First-principles data

Compound; Case; Theory; Remark; lg(k/s⁻¹) for the reaction starting from the adsorbed state, 250 °C
amorphous SiO2 with 4.1 OH per nm²; "reaction O-H* + Ru(chd)(CO)3 → O-Ru(CO)3(chd·H)* (Ru(chd)(CO)3 = tricarbonyl(1,3-cyclohexadiene)ruthenium) at a full inhibitor layer of butylphosphonic acid (bound by BuPO3H2 + OH* → PC4H10O3* + H2O; 3.4 per nm²), less one molecule per cell,, 1.45 nm² cell, gas at 10 Pa"; transition-state theory on ωB97M-V//r²SCAN+rVV10; "not checked against measurements; one patch of a glass that a learned potential made; the slab has a lower form; with estimated vibrations"; -12.9